crystal & case & method & calculated E_gap [eV] & measured \\
\hline
demicheleite-(Cl) (bismuth sulfide chloride) & on the r2SCAN+rVV10 structure & LC-ωPBE & 7.04 & band gap = 1.89 eV (SbSI type) \\